Computed values

(010)-oriented 180° domain boundary in polar orthorhombic HfO<sub>2</sub>, space group Pca2_1, wall model: tetragonal pattern reversed, polar layers in register (local Pbca symmetry), ε<sub>biaxial</sub> = -3% across the polar axis by r2SCAN+rVV10 -> average hafnium bond length within a domain 2.117 angstrom, l<sub>av</sub>(Hf), domain wall 2.116 angstrom, mean Hf bond length at the transition state for domain-wall motion 2.142 angstrom
the 180° domain wall on (010) in polar orthorhombic (Pca21) Hf0.5Zr0.5O2, with the tetragonal pattern kept and the polar layers shifted by half a cell, cations ordered in planes that alternate along c, at +2% biaxial strain across the polar axis by r2SCAN+rVV10 -> average hafnium bond length within a domain 2.164 angstrom, average zirconium bond length within a domain 2.180 angstrom, l<sub>av</sub>(Hf), domain wall 2.206 angstrom, l<sub>av</sub>(Zr), domain wall 2.216 angstrom, mean Hf bond length at the transition state for domain-wall motion 2.145 angstrom, mean Zr bond length at the transition state for domain-wall motion 2.163 angstrom
(010)-oriented 180° domain boundary in polar orthorhombic Hf<sub>0.750</sub>Zr<sub>0.250</sub>O<sub>2</sub>, space group Pca2_1, wall type with unswitched tetragonal distortion and zero relative shift of the polar layers, one random distribution of the cations, 216 sites in the model by r2SCAN+rVV10 -> average hafnium bond length within a domain 2.144 angstrom, average zirconium bond length within a domain 2.157 angstrom, l<sub>av</sub>(Hf), domain wall 2.161 angstrom, l<sub>av</sub>(Zr), domain wall 2.176 angstrom
(010)-oriented 180° domain boundary in polar orthorhombic Hf<sub>0.875</sub>Ce<sub>0.125</sub>O<sub>2</sub>, space group Pca2_1, wall type with unswitched tetragonal distortion and zero relative shift of the polar layers, one random distribution of the cations, 216 sites in the model by r2SCAN+rVV10 -> average hafnium bond length within a domain 2.150 angstrom, average cerium bond length within a domain 2.282 angstrom, l<sub>av</sub>(Hf), domain wall 2.167 angstrom, l<sub>av</sub>(Ce), domain wall 2.352 angstrom